DFT results

PBE predicts that GaFe5C2 (space group I4/mcm) has a magnetic moment of 1.06 μ_B/atom. PBE predicts that Ba3Cr2O8 (barium chromate(V)) (space group R-3m) has a magnetic moment of 0.15 μ_B/atom.